r2SCAN+U+rVV10 predicts that GdTi16Ge15O48 (P1) has a shear modulus of 30 GPa and a Young's modulus of 77 GPa.
r²SCAN predicts that cubic BaSrHfNbO₆ (F-43m) (remark: the magnetic order is undecided) has a net magnetic moment of 0.0 μB/atom.